Formula, Symmetry, Case, Method, D(E) averaged from about 0.4 eV below to about 0.4 eV above EF [states/eV per atom], Near-EF spin polarization [%], Total magnetic moment per cell [μB], Maximum spin magnetic moment on a single atom [μB]
Cu4Ga2MnTi, P4/mmm, "Ag substituting for Ti, 1-in-4 replacement", r2SCAN+rVV10, 0.357, -0.78, 16.45, 3.941